DFT results

MnHf29N40 (space group Cm) by DFT-r2SCAN => formation energy -1.81 eV/atom
Fe3Pd (space group P4/nmm) by DFT-r2SCAN => formation energy -0.04 eV/atom
aluminum arsenite (AlAsO3) (space group P6_322) by r2SCAN+rVV10 => formation energy -2.34 eV/atom
Zr4AgHg3 (space group I4/mmm) by DFT-r2SCAN => formation energy -0.20 eV/atom
V7Si (space group I4/mmm) by DFT-r2SCAN => formation energy -0.20 eV/atom
AgTeS (space group P213) by r2SCAN+rVV10 => formation energy -0.04 eV/atom
Ir9O (space group Cmcm) by DFT-r2SCAN => formation energy 0.07 eV/atom
Ti2Os3Si (space group Cmmm) by DFT-r2SCAN => formation energy -0.71 eV/atom
Cs2Zr6TiTa2C6Bi4 (space group R-3) by DFT-r2SCAN => formation energy -0.75 eV/atom
SrMgSi (space group Pnma) by DFT-r2SCAN => formation energy -0.47 eV/atom
TiNi6Si (space group P4/mmm) by DFT-r2SCAN => formation energy -0.45 eV/atom
NbCuSi (space group Pnma) by DFT-r2SCAN => formation energy -0.50 eV/atom
Rb2BeGeTe2Se2 (space group C2/c) by r2SCAN+rVV10 => formation energy -0.82 eV/atom
Pb7PtAl16Se16S16 (space group C2) by HSEsol => formation energy -0.97 eV/atom
CdZnSe2 (space group P-4m2) by r2SCAN+rVV10 => formation energy -0.76 eV/atom
BeSe (space group R3m) by HSE06+D3 => formation energy -0.93 eV/atom
BaMg2Si2O7 (space group C2/c) by DFT-r2SCAN => formation energy -3.15 eV/atom
MgPdSe2 (space group P4_2/mmc) by DFT-r2SCAN => formation energy -0.78 eV/atom
Cu15InAl16Te16S16 (space group P1), no spin by B3LYP => formation energy -0.79 eV/atom
WO3 (space group Pnma) by r2SCAN+U => formation energy -2.12 eV/atom; vs experiment: WO3 (P21/c): formation enthalpy = -201.45 kcal/mol (298 K, yellow form)
Ba3Si4Se (space group I4/mcm) by DFT-r2SCAN => formation energy -0.95 eV/atom
As2P9 (space group C2/c) by vdW-DF3-opt2 => formation energy 0.03 eV/atom
Cu3Te (space group R-3m) by DFT-r2SCAN => formation energy -0.01 eV/atom
Ba2PdH4 (space group P2_1/c) by r2SCAN+rVV10 => formation energy -0.63 eV/atom
MgCr2Pt9 (space group Cmmm) by DFT-r2SCAN => formation energy -0.44 eV/atom
Li3Hf9Ni3Pd5PtAl3Sn6 (space group Cm) by DFT-r2SCAN => formation energy -0.71 eV/atom
Ca8Pa7TeF48 (space group I4mm) by DFT-r2SCAN => formation energy -4.00 eV/atom
Mo3Ga3Ge2As (space group Fdd2) by r2SCAN+rVV10 => formation energy -0.16 eV/atom
YbPtAuIn (space group F-43m) by DFT-PBEsol => formation energy -0.69 eV/atom
GdIn17As6Se36 (space group P1) by r2SCAN+rVV10 => formation energy -0.56 eV/atom
La3Ir2 (space group R-3m) by DFT-r2SCAN => formation energy -0.70 eV/atom
Mn3Fe2 (space group R-3m) by DFT-r2SCAN => formation energy 0.16 eV/atom